Task: estimate the r2SCAN result for VNiTe2 in P-3m1.
Answer: net magnetic moment μ 0.00 μB/atom